Calculated properties

| formula | case | method | remark | result |
|---|---|---|---|---|
| amorphous gallium zinc oxide with an atomic Ga:Zn ratio of 1:1 | Ga atom (bonded to 4 O; 3.52 Å from the defect) at an O vacancy holding one H (charge -1; as H on metal; the missing O was bonded to 2 Ga and 1 Zn; nearest metals Ga at 1.8 Å, Ga at 1.8 Å, Zn at 2.4 Å, Zn at 3.0 Å and Zn at 3.3 Å) | r2SCAN | not checked against measurements; a learned potential made the glass; metals trap two of the electrons; without the cell's charged background, about 0.2 eV higher per unit of positive charge; with the core hole its sign may differ | Ga 1s binding energy shift without final-state effects, relative to the Ga average in the defect-free film -0.34 eV; initial-state gallium 1s core-electron binding energy minus that of the same atom without the defect -0.05 eV |
| amorphous Si2N2O with 1.7 NH2, 3.4 OH and 3.4 NH per nm² | etch step (*N)(*O)2Si(NH2) + HCl(g) → (*O)2SiCl(NH2) + *NH (HCl breaking the Si-N back bond), at the Si that starts bonded to O at 1.63, O at 1.64, N at 1.71 and N at 1.72 Å, whose 1.72 Å bond breaks, 1.18 nm² cell | r2SCAN+rVV10 | its edge-sharing tetrahedra may be unusually reactive; one patch of a glass that a learned potential made; one site of one small amorphous model; the surface is metastable, as it has a lower form | ZPE(product) − ZPE(separated reactants) 0.18 eV |